Sb2SeS2 in P21
functional: r²SCAN+rVV10
density: 4.69 g/cm^3
atomization energy per atom: 3.15 eV per atom

NaCu₂Mo₂Cl₉ in P6̄, hexagonal
functional: r2SCAN
largest atom-resolved magnetic moment: 1.35 Bohr magnetons
magnetic polarization J: 0.14 T

chalcopyrite AgGaS₂ in I4̄2d, tetragonal
functional: PBE
formation energy from the elements: -0.52 eV per atom
measured: formation enthalpy -302.8 kJ/mol, or -0.7846 eV/atom (298 K, EMF)

LiBe5H11 in C2221
functional: PBEsol
net magnetization: 0.00 μB per atom

(H₃O)Cl₃ in Cm, monoclinic
functional: r²SCAN+D4
formation energy from the elements: -0.70 eV per atom

YBiF₆ in P6̄, hexagonal
functional: r2SCAN
net magnetization: 0.00 μB per atom

B₇Se₃ in C2/m, monoclinic, start: r²SCAN
functional: GW (G0W0@r²SCAN)
computed electronic band gap: 2.55 eV

ErAuGe in P6₃mc, hexagonal
functional: PBE
remark: 4f moments left out
net magnetization: 0.00 μB per atom

Ge₂As₂Te₅ in P3̄m1, trigonal
functional: r²SCAN with spin-orbit coupling
VB-edge spin splitting Δv from r2SCAN: 0.000 meV
Rashba parameter at the VBM (r2SCAN): 0.00 eV Å
CBM spin splitting (r2SCAN): 0.000 meV
CBM Rashba splitting parameter calculated with r²SCAN: 0.00 eV Å
valley splitting Δv of the valence band edge at the r²SCAN level: 0.000 meV

BaRu2O7 in C2
functional: r²SCAN+rVV10
volume per atom: 15.4 Å³ per atom

LiCr₄MoS₈ in P2/m, monoclinic
functional: r2SCAN
largest atom-resolved magnetic moment: 2.64 Bohr magnetons
magnetic polarization J: 0.00 T
energy of the lowest non-ferromagnetic order relative to the ferromagnetic state: -45 meV per magnetic atom

RbSrCuC4 in Pmm2
functional: HSE06
volume per atom: 19.7 Å³ per atom

Rb2Cu5S6 in P-4m2
functional: r2SCAN
density: 4.23 g/cm^3
atomization energy per atom: 3.52 eV per atom
electronic DOS g(EF): 0.617 per eV per atom

Ba₃Ti₃O₆(BO₃)₂ in P6̄2m, hexagonal
functional: PBE
net magnetization: 0.00 μB per atom

CaB2O4 in Aea2
functional: PBE
density: 2.61 g/cm^3
energy above the convex hull of competing phases: 18 meV per atom
atomization energy per atom: 6.54 eV per atom
measured: CaB2O4 (calciborite, Pccn): density 2.88 g/cm³

Ga₄(BO₃)₃F₃ in P2, monoclinic
functional: r2SCAN
formation energy from the elements: -2.45 eV per atom